Compound; Symmetry; System; Theory; Theoretical band gap [eV]; expt.
Hf5CPN3; Cm; -; DFT (r2SCAN); 0.00; -
w-BN; -; (11-20)-oriented surface, film 12.7 angstroms in thickness; HSE06@PBE; 5.44; bulk BN (hexagonal, P63/mmc): band gap 6.4 eV (approximate)